Simulation summary

ZrPt₂Al₄ (space group Pnma, No. 62) was studied in DFT (r2SCAN), where its absorption of a small sphere in water (400 to 700 nm) equals 13 μm²/μm³ and its absorption of a small sphere in water (700 to 1350 nm) equals 6.1 μm²/μm³. Within r²SCAN+rVV10 shifted to the HSE06 gap, C32H26CoF6N2O6 (space group P-1) is found to have an onset of direct absorption at 1 per μm of 3.67 eV, a calculated onset above band gap of 0.38 eV, an onset of direct absorption at 10 per μm of 3.71 eV, a direct absorption at 589 nm of 0.00 per μm and an efficiency of an ideal solar cell 0.5 μm thick by direct absorption of 0.9 %. Within DFT (r2SCAN), CaY₂Al₂ (space group P4/mbm, No. 127) is found to have a states at the Fermi level per eV per atom of its element (Ca 3d) of 0.38, a states at the Fermi level per eV per atom of its element (Y 4d) of 0.87 and a states at the Fermi level per eV per atom of its element (Al 3p) of 0.33. Within DFT (r2SCAN), YScZr₂P₄ (space group P2/m, No. 10) is found to have a nearest neighbours (Zr–P) of 2.64 Å, a nearest neighbours (Sc–P) of 2.70 Å and a nearest neighbours (Y–P) of 2.75 Å. CsUI₆ (space group R3̄, No. 148) was studied in r²SCAN+U, where its mean Bader basin volume (Cs) equals 44.2 Å³, its mean Bader basin volume (U) equals 20.7 Å³ and its mean Bader basin volume (I) equals 52.5 Å³. YAg₂Zn₄ (space group I4/mmm, No. 139) was studied in DFT (r2SCAN), where its quadrupole coupling size (Zn) equals 6.35 MHz and its highest NQR line (Zn) equals 1.73 MHz. Ag₉Au₂Zn (space group P4/mmm, No. 123) was studied in DFT (r2SCAN), where its resistivity times mean free path along worst axis equals 10.9 ×10⁻¹⁶ Ω m². Within DFT (r2SCAN), CuAl₃Se₅ (space group P1, No. 1) is found to have a mean Bader charge (Cu) of 0.41 e, a mean Bader charge (Al) of 2.21 e and a mean Bader charge (Se) of -1.41 e.